Simulation summary

Compound; Space group; Case; Method; Remark; Result; measured
AlCu₂PdPt₂Ti₃; Amm2, #38; -; PBEsol; -; "density of electronic states g(E) within roughly 0.2 eV on either side of the Fermi level 0.903 states/eV per atom; G_VRH 58.02 GPa; isotropic Young's modulus in the Voigt–Reuss–Hill (VRH) scheme 157.2 GPa; isotropic Poisson ratio (VRH) 0.355; polycrystalline longitudinal elastic wave velocity v_l 5.026 km s⁻¹; polycrystalline transverse sound velocity 2.384 km s⁻¹"; -
InGaNBi; Pmn21; -; PBEsol; doubtful: it relaxed to a cell whose proportions differ from the given one's by over 8%; density of electronic states g(E) within roughly 0.2 eV on either side of the Fermi level 0.312 states/eV per atom; -
Ta₂SiC; P6₃/mmc, #194; on the lattice of Ta2GaC; revTPSS; -; density of electronic states g(E) within roughly 0.2 eV on either side of the Fermi level 0.493 states/eV per atom; -
RhFeSi₂; P4/mmm, #123; on the lattice of FeCoSi2; SCAN; -; "density of electronic states g(E) within roughly 0.2 eV on either side of the Fermi level 0.343 states/eV per atom; mean carrier speed at the Fermi energy 4.601 10⁵ m/s; degree of spin polarisation around E_F 79.74 %; max. atomic spin moment m_s 1.028 μB"; -
AlRhRuHf; F4̄3m, #216; -; PBEsol; -; "density of electronic states g(E) within roughly 0.2 eV on either side of the Fermi level 0.074 states/eV per atom; G_VRH 112.9 GPa; isotropic Young's modulus in the Voigt–Reuss–Hill (VRH) scheme 288.7 GPa; elastic stiffness coefficient c11 381.5 GPa; elastic stiffness coefficient c12 134.7 GPa; elastic stiffness coefficient c44 106.5 GPa"; -
L12 SnNi₃; Pm3̄m, #221; -; HISS; -; "density of electronic states g(E) within roughly 0.2 eV on either side of the Fermi level 0.297 states/eV per atom; mean carrier speed at the Fermi energy 3.293 10⁵ m/s"; -
NiPt₂Ba; R3̄m, #166; -; LDA; -; "density of electronic states g(E) within roughly 0.2 eV on either side of the Fermi level 0.723 states/eV per atom; mean carrier speed at the Fermi energy 4.417 10⁵ m/s"; -
CoNiCuSn2; P3m1; +2% biaxial strain in the (11-20) plane; r²SCAN+rVV10; -; "density of electronic states g(E) within roughly 0.2 eV on either side of the Fermi level 0.554 states/eV per atom; elastic strain energy 8.528 meV/atom; mean in-plane stress (negative in compression) 4.254 GPa"; -
AlGa₂Pd₂; P3̄m1, #164; -; rSCAN; -; density of electronic states g(E) within roughly 0.2 eV on either side of the Fermi level 0.224 states/eV per atom; -
CuMgO₂; Cmme, #67; -3% uniaxial strain along [010]; rev-vdW-DF2; -; density of electronic states g(E) within roughly 0.2 eV on either side of the Fermi level 0.246 states/eV per atom; -
CuNb2S5O; P1; +4.5% uniaxial strain along [010]; r2SCAN; -; "density of electronic states g(E) within roughly 0.2 eV on either side of the Fermi level 0.303 states/eV per atom; elastic strain energy 6.793 meV/atom; uniaxial stress (+ tensile, − compressive) 2.243 GPa"; -
CaIn2Ge2; P-3m1; -; LDA; -; density of electronic states g(E) within roughly 0.2 eV on either side of the Fermi level 0.153 states/eV per atom; -
TaIr3; P63/mmc; on the lattice of TaNi3; vdW-DF3-opt2; -; density of electronic states g(E) within roughly 0.2 eV on either side of the Fermi level 0.274 states/eV per atom; -
CuSrGe₃; I4mm, #107; -; HSE06; -; density of electronic states g(E) within roughly 0.2 eV on either side of the Fermi level 0.192 states/eV per atom; -
InCuPdHf; F4̄3m, #216; +4.5% biaxial strain in the (110) plane, other dimensions held; PBEsol; -; "density of electronic states g(E) within roughly 0.2 eV on either side of the Fermi level 0.433 states/eV per atom; mean carrier speed at the Fermi energy 4.962 10⁵ m/s; elastic strain energy 61.53 meV/atom; mean in-plane stress (negative in compression) 11.81 GPa"; -
Ru₅Mo₂W; Fmm2, #42; -; PBEsol; -; "density of electronic states g(E) within roughly 0.2 eV on either side of the Fermi level 0.781 states/eV per atom; G_VRH 155.8 GPa; isotropic Young's modulus in the Voigt–Reuss–Hill (VRH) scheme 402.0 GPa; isotropic Poisson ratio (VRH) 0.290; polycrystalline longitudinal elastic wave velocity v_l 6.377 km s⁻¹; polycrystalline transverse sound velocity 3.467 km s⁻¹"; -
PbHfSi₂CGe₃; Cm, #8; -; PBEsol; -; "density of electronic states g(E) within roughly 0.2 eV on either side of the Fermi level 0.255 states/eV per atom; G_VRH 31.40 GPa; isotropic Young's modulus in the Voigt–Reuss–Hill (VRH) scheme 81.73 GPa; isotropic Poisson ratio (VRH) 0.301; polycrystalline longitudinal elastic wave velocity v_l 4.011 km s⁻¹; polycrystalline transverse sound velocity 2.138 km s⁻¹"; -
AgPt; R3̄m, #166; on the lattice of PtPd; r²SCAN+rVV10; -; "density of electronic states g(E) within roughly 0.2 eV on either side of the Fermi level 0.345 states/eV per atom; mean carrier speed at the Fermi energy 9.379 10⁵ m/s"; -
Al₅MoSc₂; I4mm, #107; on the lattice of Sc2MoGa5; LDA; -; density of electronic states g(E) within roughly 0.2 eV on either side of the Fermi level 0.482 states/eV per atom; -
NbMoSeTe3; P3m1; -3% biaxial strain in the (0001) plane; LDA; -; "density of electronic states g(E) within roughly 0.2 eV on either side of the Fermi level 0.605 states/eV per atom; max. atomic spin moment m_s 0.000 μB"; -
PbVZr; I4/mmm, #139; on the lattice of ZrVSb; LDA; -; density of electronic states g(E) within roughly 0.2 eV on either side of the Fermi level 0.761 states/eV per atom; -
L12 Ni₃Mn; -; -; rVV10+SOC; -; "density of electronic states g(E) within roughly 0.2 eV on either side of the Fermi level 1.062 states/eV per atom; max. atomic spin moment m_s 3.111 μB; maximum absolute site-resolved orbital moment m_orb 0.025 μB"; ordered moment = 3.18 μB (Cu3Au type, ordered, for Mn, 298 K, neutron diffraction)
AlCuRh₂; P4/mmm, #123; on the lattice of Ni2CuAl; LDA; -; "density of electronic states g(E) within roughly 0.2 eV on either side of the Fermi level 0.919 states/eV per atom; mean carrier speed at the Fermi energy 3.593 10⁵ m/s"; -
Cu₂AgI₄; P4̄2m, #111; -2.4% biaxial strain in the (001) plane; r²SCAN+SOC; doubtful: the average over energy may be far from the value at the Fermi level itself, and can even change the other way; density of electronic states g(E) within roughly 0.2 eV on either side of the Fermi level 0.641 states/eV per atom; -